DFT results

Formula & Space group & Theory & Remark & Formation energy [eV/atom] \\
\hline
Mo$_{3}$B$_{4}$ & Immm & PET-OMAD-S (machine-learned potential) & - & -0.48 \\
CsRbY$_{2}$O$_{4}$ & P-6m2 & N12 & doubtful: it includes the strain energy of another functional's geometry & -2.60 \\
Nb$_{5}$Sn & Cmmm & HSE06 & doubtful: it includes the strain energy of another functional's geometry & -0.16 \\
W$_{6}$Ge$_{2}$P & P-62m & r²SCAN-L & doubtful: it includes the strain energy of another functional's geometry & 0.21 \\
Sn$_{2}$GeSiO$_{8}$ & Cmmm & PBEsol & - & -1.95 \\
CsRbCa$_{2}$P$_{2}$ & P4mm & MS0 & - & -0.89 \\
BaPdZn$_{2}$ & R3m & PBEsol & - & -0.41 \\
PbSi$_{6}$C$_{7}$ & R3m & rVV10 & doubtful: it includes the strain energy of another functional's geometry & 0.13 \\
Sr2PdAgN & P4/mmm & r²SCAN+SOC & - & -0.46 \\
MgCu2Se2 & R-3m & r2SCAN & - & -0.62 \\
In$_{4}$AsSb$_{3}$ & P3m1 & LAK & doubtful: it includes the strain energy of another functional's geometry & -0.32 \\
BaSrAu2P2 & Imm2 & r2SCAN & - & -1.04 \\